First-principles data

crystal	symmetry	case	theory	remark	result
diamond cubic Si	Fd-3m	Pt on Si's site next to Se on Si's site, charge +1, spin 1/2, about C1 symmetry, nucleus: Si with 1 Pt at 2.32 Å and 3 Si at 2.33 to 2.41 Å, 2.32 Å from the atom with the most spin	HSE06	sensitive to the k-mesh	net spin on the atom (in its Voronoi cell) 0.098 electrons; net s spin on the atom (in its PAW sphere) 0.006 electrons; net p spin on the atom (in its PAW sphere) 0.028 electrons; net d spin on the atom (in its PAW sphere) 0.003 electrons
HfZrO4	Pc	Sc on Hf's site next to Ta on Hf's site, polar orthorhombic phase, Hf and Zr in alternate (001) planes, charge +1, spin 1/2, about C1 symmetry, nucleus: Sc with 7 O at 2.11 to 2.42 Å, part of the defect, 2.16 Å from the atom with the most spin	PBEsol on HSE06 geometries	-	net spin on the atom (in its Voronoi cell) -0.009 electrons
monoclinic zirconia	-	point defect Ru$_\text{Zr}$, charge -1, spin 1/2, about C1 symmetry, nucleus: Zr with 7 O at 2.05 to 2.29 Å, 3.33 Å from the atom with the most spin	PBEsol on HSE06 geometries	-	net spin on the atom (in its Voronoi cell) 0.001 electrons
4H-silicon carbide	-	P$_\text{Si}$–Mg$_\text{Si}$, 4H polytype, charge 0, spin 1/2, on the quasi-cubic site of Si and the quasi-cubic site of Si, about C1 symmetry, nucleus: Si with 4 C at 1.87 to 1.89 Å, 1.87 Å from the atom with the most spin	HSE06	-	net spin on the atom (in its Voronoi cell) 0.006 electrons; net s spin on the atom (in its PAW sphere) -0.003 electrons; net p spin on the atom (in its PAW sphere) -0.007 electrons; net d spin on the atom (in its PAW sphere) 0.011 electrons
monoclinic hafnium oxide	P2$_1$/c	V$_\text{Hf}$–W$_\text{Hf}$, charge -3, spin 1/2, about C1 symmetry, nucleus: Hf with 7 O at 2.06 to 2.25 Å, 3.48 Å from the atom with the most spin	DD-PBE0 on HSE06 geometries	-	net spin on the atom (in its Voronoi cell) 0.002 electrons
wurtzite aluminum nitride	P6$_3$mc	Mg$_\text{Al}$–Be$_\text{Al}$, charge 0, spin 1, about C1 symmetry, nucleus: Al with 4 N at 1.83 to 1.89 Å, 1.89 Å from the atom with the most spin	HSE06	-	net spin on the atom (in its Voronoi cell) -0.002 electrons; net s spin on the atom (in its PAW sphere) -0.003 electrons; net p spin on the atom (in its PAW sphere) -0.005 electrons; net d spin on the atom (in its PAW sphere) 0.004 electrons
zinc-blende GaAs	F-43m	Se on As's site next to interstitial H, charge +1, spin 1/2, about C3v symmetry, nucleus: Ga with 4 As at 2.44 to 2.45 Å, 5.86 Å from the atom with the most spin, mean of 3 alike	PBEsol on HSE06 geometries	this charge is never the stable one	net spin on the atom (in its Voronoi cell) 0.008 electrons
zinc-blende gallium phosphide	-	point defect Ge$_\text{P}$, charge 0, spin 1/2, about C1 symmetry, nucleus: P with 4 Ga at 2.35 to 2.37 Å, 3.83 Å from the atom with the most spin	PBEsol on HSE06 geometries	sensitive to the k-mesh	net spin on the atom (in its Voronoi cell) 0.025 electrons
hexagonal lanthanum oxide	P$\bar{3}$m1	point defect Y$_\text{La}$, charge -1, spin 1/2, about Cs symmetry, nucleus: La with 7 O at 2.31 to 2.76 Å, 3.95 Å from the atom with the most spin, mean of 2 alike	DD-PBE0 on HSE06 geometries	the defect's images may have set the spin's place	net spin on the atom (in its Voronoi cell) 0.006 electrons
zinc-blende indium phosphide	F$\bar{4}$3m	Si$_\text{In}$–O$_\text{P}$, charge +1, spin 1/2, about Cs symmetry, nucleus: In with 4 P at 2.55 to 2.59 Å, 4.19 Å from the atom with the most spin, mean of 2 alike	HSE06	this charge is never the stable one	net spin on the atom (in its Voronoi cell) 0.007 electrons; net s spin on the atom (in its PAW sphere) 0.002 electrons; net p spin on the atom (in its PAW sphere) 0.004 electrons; net d spin on the atom (in its PAW sphere) 0.001 electrons